Computed values

Cl$_{6}$NaTlW in P$\bar{3}$1c, #163 / r2SCAN+U+rVV10 / minimum W–Cl interatomic distance: 2.40 angstrom / minimum Na–Cl interatomic distance: 2.77 angstrom / minimum Tl–Cl interatomic distance: 3.13 angstrom